## gaseous GeN, name: germanium mononitride
binary-encounter-Bethe (BEB) theory on Hartree-Fock orbitals with an ωB97M-V threshold results
remark: not checked against measurements
position of the maximum in the electron ionisation cross-section: 64 eV